DFT (PBEsol) run on OH-terminated α-cristobalite SiO₂(101) with 4.9 single Si-OH groups per nm², band of the antisymmetric C-H stretch of CH3 bonded to N (the lower in wavenumber of 2 such; 6 modes per cell) at the reacting site after the step O-H* + HfCp(NMe2)3 → O-Hf(NMe2)3* + CpH, simulation cell of 1.6 nm² (remark: such values missed their lab check in r2SCAN+rVV10; the product may have lower forms) finished: harmonic wavenumber (intensity-weighted mean) = 2914 cm-1